Task: estimate the ωB97M-V/C-PCM//B3LYP-D4 result for the aqueous cleavage of the Si-Si bond of SiH2(OH)-SiH2CH3 (a cluster model of carbon-doped silicon) by water (3 further explicit waters, in pure water, direct path with no adduct) (remark: this method missed its lab check; the change with temperature is unreliable).
Answer: log10 k (Eyring, per bond, k in s⁻¹, 80 °C, pure water) -8.7 and log10 k (Eyring, per bond, k in s⁻¹, 160 °C, pure water) -6.1